Computed values

monoclinic MoReS₂SeTe (No. 6), m/n superlattice, m = 1, n = 1 by LDA -> average DOS within approximately ±0.4 eV of the Fermi level 0.422 states/eV per atom